Computed values

Cs7KZr4Ti6Ge6O35Te in P1 by r2SCAN => modulus of rigidity (G) 31 GPa, elastic modulus (E) 78 GPa
GdHfW3(N2)(N3)23 in No. 1 by r²SCAN+rVV10 => modulus of rigidity (G) 3 GPa, elastic modulus (E) 9 GPa
RbGa3F8 in P-1 by r²SCAN+rVV10 => modulus of rigidity (G) 9 GPa, elastic modulus (E) 21 GPa
Ti2VC3 in No. 71 by r2SCAN => modulus of rigidity (G) 210 GPa, elastic modulus (E) 505 GPa
WOs2Ir in Cmcm by r2SCAN => modulus of rigidity (G) 243 GPa, elastic modulus (E) 603 GPa
Mg3MnBe2Al3 in No. 189 by PBEsol => modulus of rigidity (G) 31 GPa, elastic modulus (E) 81 GPa
perovskite RbUO3 by r2SCAN => modulus of rigidity (G) 75 GPa, elastic modulus (E) 193 GPa
Cs2ZrSnTe4 in No. 57 by r²SCAN+rVV10 => modulus of rigidity (G) 17 GPa, elastic modulus (E) 44 GPa